Formula	System	Theory	Remark	Result
α-Al2O3(0001)-supported Ni_5 cluster (bare support)	minimum-energy surface-parallel geometry	r2SCAN+rVV10	the flat form isn't level	shortest Ni-Ni bond length in the cluster 2.26 Å; shortest distance to a surface O atom 1.97 Å; cluster net charge from Bader analysis 0.02 e; net spin magnetization of the cluster by Hirshfeld partitioning 5.6 μB; cluster adhesion energy referenced to the unrelaxed gas-phase cluster in its supported shape (positive means bound) 6.88 eV
amorphous In-Zn oxide (In:Zn = 1:5)	O atom (bonded to 5 Zn at 2.04 to 2.13 Å), defect-free, quenched sample 1	r2SCAN with semicore states	such values missed their lab check; a learned potential made the glass	¹⁷O C_Q 1.34 MHz